optPBE-vdW gives a P-on-N substitution (next to 4 Ge) in rhombohedral HfGe₅N₈ [R-3m, no. 166] (1 in 16) (remark: doubtful: it includes the strain energy of another functional's geometry) a substitutional energy of 1.82 eV. WC gives a Sn-on-Pt substitution in A15 PtCr₃ (25% Sn) a N(E) within ~0.4 eV of EF of 1.174 states/eV per atom. HSEsol gives a neutral Cl vacancy in a sheet of AsSeCl (36-atom cell) a calculated widest DOS gap near the Fermi level EF of 0.801 eV, a total spin moment per cell of 1 μ_B and a maximum local spin moment of 0.097 μ_B. r2SCAN+SOC gives a neutral native Sr interstitial in tetragonal Mg₄Sr₅Ba [P4/mmm, no. 123] (40-atom cell, from the pure elements) (remark: doubtful: it includes the strain energy of another functional's geometry) a formation enthalpy of 1.58 eV. PBEsol+DMFT gives a (110) film of MgIr8 (about 12 Å thick ({100} on the underlying cubic axes), with Ru for the outermost Ir) a maximum long-time d-shell magnetic moment in the paramagnetic phase of 0.443 μ_B, a largest unscreened (instantaneous) d-shell local moment of 1.631 μ_B and a mass enhancement factor of 1.213. DFT-PBEsol gives Pt substituting for Pd (next to 3 Ga, 4 Pd, 3 Sc and 1 Zr) in ScZrPd4Ga2 [P-6m2] (1 in 16) a substitutional energy of -0.45 eV. PET-MAD-S 1.6 (machine-learned potential) predicts that tetragonal Pt₂Ta [I4/mmm, no. 139] has an elastic stiffness coefficient c44 of 92.64 GPa and a VRH Poisson's ratio of 0.387. HSEsol predicts that the (10-10) surface of Ti2GaC MAX phase [P63/mmc] (13.2 Å film) has a calculated VBM–CBM gap of 0.00 eV. r2SCAN-L gives tetragonal GaPt₂Fe [I4/mmm, no. 139] a N(E) within ~0.4 eV of EF of 0.579 states/eV per atom, a spin polarisation in the vicinity of the Fermi level of -57.74 % and a maximum local spin moment of 3.012 μ_B. BEEF-vdW gives the (11-20) surface of IrCo3Ni [R3m] (3.8 Å film) a N(E) within ~0.2 eV of EF of 1.413 states/eV per atom, a spin polarisation in the vicinity of the Fermi level of -49.67 % and a maximum local spin moment of 1.912 μ_B. DFT-PBEsol gives an Ir-on-Fe substitution (site 1 of 2) in orthorhombic iron disilicide (1 in 8) a total spin moment per cell of 0.999 μ_B and a maximum local spin moment of 0.182 μ_B. vdW-DF2 gives a (110) slab of monoclinic Pd₇Cr₃ [C2/m, no. 12] (14.9 Å film) (remark: not the ground state) a magnetic moment of 0.99 μB/atom. DFT-r2SCAN predicts that a (001) slab of orthorhombic BaAsF [Cmcm, no. 63] (10.8 Å film) has a N(E) within ~0.2 eV of EF of 0.170 states/eV per atom. DFT-r2SCAN gives a (110) slab of tetragonal Al₅CoRu₄ [P4/mmm, no. 123] (6.3 Å film) a magnetic moment of 0.17 μB/atom. HISS predicts that a (001) slab of orthorhombic PbSr₂ [Pnma, no. 62] (10.1 Å film) has a calculated VBM–CBM gap of 0.25 eV. DFT-PBEsol predicts that Cd substituting for Ge in thortveitite-type In2Ge2O7 [C2/m] (1 in 6) has a total spin moment per cell of 2 μ_B and a maximum local spin moment of 0.515 μ_B.